Simulation summary

formula  symmetry  system  functional  remark  result
Sr3Ni3Ga4  R3m  -  HSE06  -  computed bandgap 0.00 eV
BaCo2Si2 (101)  I4/mmm  slab thickness = 11.1 Å  LDA  -  electron work function 4.27 eV
ordered In0.6Ga0.4N  Imm2  antimony substituting for nitrogen (site 3 of 3), on 1 of 15 sublattice sites  r2SCAN  -  unit cell dimension a 3.434 angstrom; lattice parameter b 17.42 angstrom; cell parameter along the c axis 4.893 angstrom; average of the 4 shortest interatomic distances from the doping site 2.574 angstrom; per-atom volume change ΔV/V0 6.216 %
TaNb2MoS8  Pmm2  neutral S vacancy (site 1 of 4), 24-atom cell  HSE06+D3(BJ)  doubtful: the average over energy may be far from the value at the Fermi level itself, and can even change the other way  density of states N(E) averaged over approximately EF ± 0.4 eV 0.339 states/eV per atom
La3Pt4Ga4  C2/m  Zn substituting for Pt (6-fold site), 1 in 12  r2SCAN  -  density of states N(E) averaged over approximately EF ± 0.4 eV 0.472 states/eV per atom
Sr3Ni4Sb4  I-42m  calcium substituting for strontium, on 1 of 9 sublattice sites  MS0  doubtful: it includes the strain energy of another functional's geometry  energy of substitution -0.04 eV
Sr2TaNbO6  Fm-3m  -  PBEsol  -  density of states N(E) averaged over approximately EF ± 0.4 eV 0.244 states/eV per atom; largest normal-mode wavenumber at the simulation cell's Brillouin-zone center 788.4 cm⁻¹
Sr6GeN2  C2/m  -  PBEsol  -  Debye temperature ΘD from the average sound velocity 229.6 K
Sc6BiO12 (11-20)  R-3  slab thickness = 9.4 Å  r2SCAN  -  density of states N(E) averaged over approximately EF ± 0.2 eV 0.599 states/eV per atom
Mg4Ta3TiN8  R-3m  oxygen substituting for nitrogen (next to 3 Mg, 2 Ta and 1 Ti), on 1 of 16 sublattice sites  OFR2  -  density of states N(E) averaged over approximately EF ± 0.4 eV 0.291 states/eV per atom
ZnAl2Se4 (101)  I-42m  slab thickness = 4.9 Å  LDA  doubtful: it includes the strain energy of another functional's geometry  E_surf 0.51 J/m2
ordered In0.4Ga0.6P0.8As0.2 (100)  Imm2  slab thickness = 6.0 Å  r2SCAN  -  CBM depth below vacuum 4.80 eV